When Ti6N (C2/m) is calculated with PBEsol, the density of states within about 0.4 eV of the Fermi level is 0.964 states/eV per atom.

When a P dopant on a S site (P_S) in Hf4SeS (P-6m2, #187) (1 in 4) is calculated with MACE-MPA-0 (machine-learned potential), the substitution energy is 0.60 eV.

When Ga substituting for Sn (next to 3 Mg and 6 Yb) in YbMgSn (P31m) (1 in 9) is calculated with r2SCAN+D3(BJ) (remark: doubtful: it includes the strain energy of another functional's geometry), the substitution energy is 1.01 eV.

We ran HISS on CaSb(10-10) (P63/mmc, #194) (16.4 Å film) (remark: doubtful: the gap is so narrow that the bands may be crossed or inverted) and found that its theoretical band gap is 0.12 eV.